Computed values

Crystal & Space group & System & Method & Remark & Surface energy [J/m2] & experimental value \\
\hline
β-silicon nitride (0001) & - & 7.3-Å-thick slab & LAK & doubtful: it includes the strain energy of another functional's geometry & 2.99 & Si3N4 (phase not stated): mean surface energy = 1.8 J/m² (clean powder) \\
hcp rhenium (11-20) & P6₃/mmc & 4.1-Å-thick slab & DFT (PBE) & doubtful: it includes the strain energy of another functional's geometry & 3.48 & - \\